{"compound": "Cd3S2Te", "space_group": "R3m", "method": "r²SCAN", "remark": "without LO-TO splitting", "highest optical phonon frequency at Γ [cm-1]": 287}
{"compound": "NbV₂In₃", "space_group": "C2/m, No. 12", "method": "r²SCAN", "remark": "without LO-TO splitting", "highest optical phonon frequency at Γ [cm-1]": 236}
{"compound": "BaPdH₆", "space_group": "R3̄m, No. 166", "method": "r²SCAN", "remark": "without LO-TO splitting", "highest optical phonon frequency at Γ [cm-1]": 2016}
{"compound": "LaRhAs", "space_group": "P6₃/mmc, No. 194", "method": "rev-vdW-DF2", "remark": "without LO-TO splitting", "highest optical phonon frequency at Γ [cm-1]": 228}